oxygen interstitial near the heterointerface of an amorphous SiO₂ film on amorphous InGaZnO₄, depth 4.7 Å in a-InGaZnO₄ from interface 1, coordination: 1 In + 1 O + 1 Zn (q = +2), 1 Ga + 1 In + 1 Zn (q = -2) by DFT-r2SCAN (remark: one site in one model; the glass itself may hold the carrier; not converged with the cell's size; the same calculation in HSE06 missed its lab check) => (0/-2) charge transition level above the VBM of amorphous InGaZnO₄ 0.92 eV
O vacancy with 2 N in place of 2 O beside it near the interface of amorphous Al₂O₃ on amorphous InGaZnO₄, d_int = 6.4 Å (in a-InGaZnO₄, from interface #1) by TASK (remark: one site in one model; the glass itself may hold the carrier; includes a wider rearrangement of the stack; an unsure charge correction; the same calculation in HSE06 missed its lab check) => (+5/+4) charge transition level above the VBM of amorphous InGaZnO₄ 0.44 eV, (+4/+3) charge transition level above the VBM of amorphous InGaZnO₄ 0.93 eV, (+3/0) charge transition level above the VBM of amorphous InGaZnO₄ 0.67 eV